Simulation summary

When the reaction [C2F3O2]* + Mo(CO)6 → [C2F3O2]Mo(CO)5* + CO at a full inhibitor layer of CF3COOH (bound by CF3COOH → C2O2F3* + ½ H2; 5.6 per nm²) on clean TiN(100) surface (10 Pa gas pressure, 1.78 nm² cell) is calculated with transition-state theory on r2SCAN+rVV10 (remark: not checked against measurements; from a constrained structure, not a true saddle; the final products' energy is unknown; with estimated vibrations), the log10 of the net rate per site in s⁻¹ at 150 °C, for this reaction in the absence of competing ones is -78.7, the log10 of the net rate per site in s⁻¹ at 250 °C, for this reaction in the absence of competing ones is -64.1 and the log10 of the net rate per site in s⁻¹ at 350 °C, for this reaction in the absence of competing ones is -54.1.